1. Cu2InGeTe4 in I-42m: r2SCAN+rVV10 DOS at EF 0.48 per eV per atom
2. Dy2Fe2Si2C in C2/m: r2SCAN meta-GGA DOS at EF 0.34 per eV per atom
3. Ni3Sn-type Mg0.75Cd0.25: r2SCAN meta-GGA DOS at EF 0.28 per eV per atom
4. ordered Mg0.5Zn0.5Pt3 in P4/mmm: r2SCAN meta-GGA DOS at EF 0.93 per eV per atom
5. Sr2MgPd4Bi3 in P-4m2: r2SCAN+rVV10 DOS at EF 0.44 per eV per atom
6. ordered Mg0.75Zn0.25In3 in P4/mmm: r2SCAN meta-GGA DOS at EF 0.35 per eV per atom
7. Sr2MgZn3Sn4 in P-4m2: r2SCAN meta-GGA DOS at EF 0.22 per eV per atom
8. CaAg2PuS4 in I-4m2: r2SCAN meta-GGA DOS at EF 0.42 per eV per atom
9. Er2Fe12P7 in Pm: r2SCAN meta-GGA DOS at EF 0.48 per eV per atom
10. Sc2CoNi in P4/mmm: r2SCAN meta-GGA DOS at EF 0.43 per eV per atom
11. BaPd8O16 in Pc: r2SCAN meta-GGA DOS at EF 0.32 per eV per atom
12. Ba2AuGa5 in Cmcm: r2SCAN meta-GGA DOS at EF 0.41 per eV per atom
13. ZrNi4Al3 in R-3m: r2SCAN meta-GGA DOS at EF 0.57 per eV per atom
14. La2TaRh3As4 in P-4m2: r2SCAN meta-GGA DOS at EF 0.39 per eV per atom
15. HfPd6Ge in Cmmm: r2SCAN meta-GGA DOS at EF 0.23 per eV per atom
16. Sr2PdZn6 in P-3m1: r2SCAN meta-GGA DOS at EF 0.42 per eV per atom
17. HfWB2 in Amm2: r2SCAN meta-GGA DOS at EF 0.15 per eV per atom
18. Ba8NiPd2 in C2/m: r2SCAN+rVV10 DOS at EF 0.64 per eV per atom
19. RbSrPu2I8 in P2/m: r2SCAN+U DOS at EF 0.52 per eV per atom
20. BaPdInGa in R3m: r2SCAN meta-GGA DOS at EF 0.76 per eV per atom
21. ZrCr2 in Cmcm: r2SCAN meta-GGA DOS at EF 0.72 per eV per atom
22. TlMn3Br8 in R-3m: r2SCAN+U+rVV10 DOS at EF 0.26 per eV per atom
23. Cu2GaTe3 in Cc: r2SCAN+rVV10 DOS at EF 0.40 per eV per atom
24. YNi4Cu in P-6m2: r2SCAN meta-GGA DOS at EF 0.80 per eV per atom
25. La3Ni3Ga2 in Cmcm: r2SCAN meta-GGA DOS at EF 0.74 per eV per atom
26. Ca2Rh12Si7 in P-6: r2SCAN meta-GGA DOS at EF 0.46 per eV per atom
27. La2Cu4AuSi3 in P-4m2: r2SCAN meta-GGA DOS at EF 0.36 per eV per atom
28. NbV2Fe3 in P4/mmm: r2SCAN meta-GGA DOS at EF 0.74 per eV per atom
29. Sr3Ag6Sb5 in Pmmn: r2SCAN+rVV10 DOS at EF 0.30 per eV per atom
30. Cr4Mn5Al in P4/mmm: r2SCAN meta-GGA DOS at EF 0.61 per eV per atom
31. Th2CoB10 in Pbam: r2SCAN meta-GGA DOS at EF 0.18 per eV per atom
32. RuCuZn3 in Cmcm: r2SCAN meta-GGA DOS at EF 0.37 per eV per atom